the V-W-Ru compound V3WRu2 (No. 123) was studied in PET-OMAD-S (machine-learned potential), where its bulk modulus equals 247 GPa.
Ti6CN5 (No. 155) was studied in PET-OMat-S (machine-learned potential), where its bulk modulus equals 246 GPa.
ordered InSn0.5Ge0.5S2 (No. 10) was studied in r2SCAN meta-GGA, where its bulk modulus equals 64 GPa.
ZrTiW4Mo6 (C2/m) was studied in DFT (PBEsol), where its bulk modulus equals 255 GPa.
Within DFT (PBEsol), RuNi3Si2 (P4mm) is found to have a bulk modulus of 231 GPa.
Within MACE-MPA-0 (machine-learned potential), ordered LuCuSTe0.5Se0.5 (No. 8) is found to have a bulk modulus of 49 GPa.
the Mg-Ag-Al compound MgAg2Al2 (No. 12) was studied in EAM (force field) (remark: doubtful: it relaxed to a cell whose proportions differ from the given one's by over 8%), where its bulk modulus equals 82 GPa.
Cd4STe3 (Pmn21) was studied in SevenNet-l3i5 (machine-learned potential), where its bulk modulus equals 37 GPa.